Task: estimate the DD-r2SCANH+SOC result for F2PdS6 [C2/m].
Answer: calculated E_gap 2.7 eV

Task: estimate the DFT-PBEsol result for I2Li4O [I4/mmm].
Answer: m_e* 0.66 m₀

Task: estimate the rev-vdW-DF2 result for Al2Co3Ge [Cmmm].
Answer: net magnetization 0.2 μ_B/atom

Q: What does DFT (r2SCAN) give for Lu2C3N6 [R32] (+2.25% biaxial strain in the (10-10) plane)?
A: The E_strain is 8.686 meV per atom and the average in-plane normal stress (+ tensile, − compressive) is 4.185 GPa.

Q: What does hybrid DFT (HSE06) give for AgCu4Li5 [Cmmm] (remark: without LO-TO splitting)?
A: The ω_max(Γ) is 426 cm⁻¹.

Q: What does DFT (r2SCAN) give for CsLiMnTe2 [I-4m2] (+1.6% equibiaxial strain in (001)) (remark: not the ground state)?
A: The volume is 34 Å³/atom.

Task: estimate the DFT (r2SCAN) result for HgPbS3Sn [P3m1] (remark: doubtful: it includes the strain energy of another functional's geometry).
Answer: heat of formation -0.4 eV atom⁻¹

Q: What does PET-OMAD-S+D3(BJ) (machine-learned potential) give for AlGaMg3Se6 [R3m] (+3% [1-100] uniaxial strain, lateral dimensions fixed) (remark: without LO-TO splitting)?
A: The ω_max(Γ) is 355 cm⁻¹.

Task: estimate the SCAN0 result for Al3P2Sb [I-4m2] (+1% uniaxial strain parallel to [001]).
Answer: calculated minimum direct energy gap 2.716 eV

Q: What does hybrid DFT (HSE06) give for BaPH [R3m]?
A: The calculated minimum direct energy gap is 1.994 eV.

Q: What does DFT-PBEsol give for CuMo3 [Immm]?
A: The DOS within ~0.2 eV of E_F is 0.782 states/eV per atom, the average electron speed at the Fermi level is 4.049 10⁵ m/s, the Hill-averaged shear modulus G_H is 70.46 GPa, the Hill-averaged Young's modulus is 192.6 GPa, the orientationally averaged unscreened plasma frequency is 5.493 eV and the mean ρ_0 × λ over crystal directions is 8.120 10⁻¹⁶ Ω m².

Q: What does DFT-PBEsol give for As3Be2PSn2 [C2]?
A: The orientationally averaged effective hole mass (harmonic average) is 0.167 m₀, the Hill-averaged shear modulus G_H is 44.77 GPa, the Hill-averaged Young's modulus is 110.6 GPa, the ν (Hill average) is 0.235 and the polycrystalline longitudinal sound velocity is 5.092 km s⁻¹.

Task: estimate the DFT (LDA) result for Cu2MgS4Sn [P-42m] (using the MgCu2SnSe4 cell parameters).
Answer: calculated E_gap 0.0 eV
When unstrained Cu2MgS4Sn (I-42m) is measured, the band gap is 1.6 eV.

Task: estimate the SCAN result for Ba2TiMnSe6 [P-3m1] (+1.5% biaxial strain in the (0001) plane) (remark: not the ground state).
Answer: net magnetization 0.3 μ_B/atom

Task: estimate the DFT (r2SCAN) result for MgScPtAg [F-43m].
Answer: volume 18 Å³/atom

Q: What does DFT-PBEsol give for Ba4SeTe3 [Pmmm] (-2.4% equibiaxial strain in (001))?
A: The static ε_r is 13.